Calculated properties

formula; symmetry; case; method; energy of formation [eV]
W2MoGeSi5; Cm, no. 8; neutral vacant Si site (Va_Si) (next to 1 Mo, 5 Si and 4 W), 27-site supercell, all Δμ = 0 relative to the elemental phases; PET-OMat-S (machine-learned potential); 2.27